At the PET-MAD-S 1.6 (machine-learned potential) level, CaNa2SbH (P4/mmm) shows an elastic constant C44 of 28.50 GPa, a polycrystalline Poisson's ratio ν (Hill average) of 0.151, a polycrystalline longitudinal sound velocity of 4.618 km/s, a shear sound speed (polycrystalline) of 2.960 km/s and a ΘD (elastic) of 348.6 K.

According to PET-OMAD-S (machine-learned potential), VTiCSi (P-3m1) has an elastic constant C44 of 170.8 GPa, a polycrystalline Poisson's ratio ν (Hill average) of 0.220, a polycrystalline longitudinal sound velocity of 8.440 km/s, a shear sound speed (polycrystalline) of 5.057 km/s and a ΘD (elastic) of 731.9 K.

At the MACE-MPA-0+D3(BJ) (machine-learned potential) level, ordered MgSe0.5Te0.5 (R-3m) shows an elastic constant C44 of 39.91 GPa, a polycrystalline Poisson's ratio ν (Hill average) of 0.250, a polycrystalline longitudinal sound velocity of 4.812 km/s, a shear sound speed (polycrystalline) of 2.779 km/s and a ΘD (elastic) of 325.5 K.

According to PET-OMat-S (machine-learned potential), Sn2Cu3S2 (R-3m) has an elastic constant C44 of 15.36 GPa, a polycrystalline Poisson's ratio ν (Hill average) of 0.317, a polycrystalline longitudinal sound velocity of 3.185 km/s, a shear sound speed (polycrystalline) of 1.650 km/s and a ΘD (elastic) of 208.1 K.